DFT results

[DFT (LDA)] Ba2ZrPbO6 (Fm-3m) (remark: doubtful: the cell and its end members may not have kept one structure): energy of mixing ΔE_mix (reference states: BaZrO3 and BaPbO3, both in space group Pm-3m) = -22.17 meV per atom